First-principles data

Calculations on a Zn atom (with a share of the trapped electrons; neighbours O at 1.87, 1.94 and 2.05 Å; nearest metal In at 2.71 Å; 2.23 Å from the defect) at an O vacancy (charge 0; the missing O was bonded to 1 In and 3 Zn; nearest metals In at 1.5 Å, Zn at 1.9 Å, Zn at 2.2 Å, Zn at 2.9 Å and Zn at 3.3 Å) in a-InZnO (In:Zn = 1:1) with LAK on r²SCAN geometries (remark: such values missed their lab check; a learned potential made the glass) yield a nuclear quadrupole coupling constant C_Q of ⁶⁷Zn of -29.9 MHz and a η (EFG) of 0.53.
With HSE06 ΔSCF on r²SCAN+rVV10 geometries, we obtain for a C atom (in C4FeO4; bonded to O and Fe; one of 4 alike) of the adsorbed product of the step Fe(CO)5 → Fe(CO)4* + CO on α-cristobalite SiO<sub>2</sub>(101) surface with 4.9 single silanol groups per nm² (surface coverage 0.61 nm⁻²) (remark: not checked against measurements; the product may have lower forms; less sure, as electrons probably drifted into a level that the hole pulls down) a core-level C 1s binding-energy shift (relative to C bonded to O and Fe in gaseous Fe(CO)5, a mean over 5 such atoms) of -1.56 eV.
Calculations on an O vacancy near the SiO<sub>2</sub>/Si<sub>0.75</sub>Ge<sub>0.25</sub>(110) interface, Si<sub>0.75</sub>Ge<sub>0.25</sub> coherently strained to Si (site with bonds to 2 Si in the amorphous SiO<sub>2</sub> layer, 5.1 Å from interface 1, E<sub>F</sub> at the top of the Si<sub>0.75</sub>Ge<sub>0.25</sub> valence band, with respect to O<sub>2</sub> molecules) with DFT-r2SCAN (remark: one site in one model; not checked against measurements) yield an E<sub>form</sub>(q = 0) of 5.60 eV.
With DD-r²SCAN, we obtain for an interstitial molybdenum atom in zincblende GaAs (total magnetic moment 1 μB for q = +1 and 0 μB for q = 0) a (+/0) charge transition level above the VBM of 0.85 eV and a (+/0) charge transition level below the CBM of 0.50 eV.
Calculations on an O atom (bonded to 4 Zn; 3.48 Å from the defect) at interstitial H (charge -1; as a hydroxyl; nearest metals Zn at 2.4 Å, Zn at 2.5 Å, Zn at 2.7 Å, Zn at 2.8 Å and Zn at 2.8 Å) in amorphous In-Zn oxide (In:Zn = 1:5) with LAK on r²SCAN geometries (remark: such values missed their lab check; a learned potential made the glass; it may ionize in a larger cell; metals trap two of the electrons, and in HSE06 such forms are almost never as stable as charge +1) yield a nuclear quadrupole coupling constant C_Q of ¹⁷O of 1.80 MHz.
With DFT-PBEsol, we obtain for the band of the O-H stretch of weakly hydrogen-bonded OH bonded to Ga (one mode per cell) at the reacting site before the step O-H* + Si(OEt)4 → O-Si(OEt)3* + EtOH on a-InGaZnO<sub>4</sub> surface at a coverage of 6.9 OH/nm² (in-plane cell area of 1.2 nm²) (remark: not checked against measurements; one small patch, and a learned potential made the glass; rough, from few k-points) an infrared band strength per cell, summed over the two in-plane axes of 420 km/mol.
Calculations on the reaction Zr(MeCp)2(CH3)* → Zr(MeCp)(CH3)* + (MeCp)* on Al-terminated D023-ZrAl3(110) with rev-vdW-DF2 (remark: the barrier may be far too high, as the path may not begin at the reactant's lowest pose; an earlier saddle may be higher) yield a r(Zr···C) of the scissile bond in the transition structure of 3.62 angstrom, an abs(ν<sub>imag</sub>) at the TS, rigid slab of 31 cm-1, a Q<sub>ads</sub>^TS (Bader, net) of -0.83 e and a change in forward activation energy on including zero-point energy of -0.09 eV.
Calculations on initially bare diamond(100), with symmetric dimers (2×1), after adsorbing 11.9 HF per nm² (1.01 nm² cell) with rev-vdW-DF2//r²SCAN+rVV10 (remark: r2SCAN+rVV10 missed its lab check on level shifts; r2SCAN+rVV10's magnetism here may be an artefact) yield a ΔE<sub>vac</sub> vs. the unmodified surface (referenced to the potential deep in the slab) of 0.12 eV.